First-principles data

Q: What does HSE give for YAu<sub>2</sub>Ga<sub>2</sub> (space group Cmme)?
A: The mean density of states in a window of roughly ±0.4 eV centred on E<sub>F</sub> is 0.356 states/eV per atom.

Q: What does r²SCAN give for a K-for-Ba substitution in BaPtBi (space group P-6m2) (1 of 8 replaced)?
A: The mean density of states in a window of roughly ±0.4 eV centred on E<sub>F</sub> is 0.628 states/eV per atom.

Task: estimate the DFT-LDA result for Zr2O (space group Pnnm).
Answer: mean density of states in a window of roughly ±0.4 eV centred on E<sub>F</sub> 0.521 states/eV per atom

Task: estimate the mBEEF result for Zn substituting for Mg in MgRh2Si (space group P4/mmm) (1 in 8).
Answer: mean density of states in a window of roughly ±0.4 eV centred on E<sub>F</sub> 0.330 states/eV per atom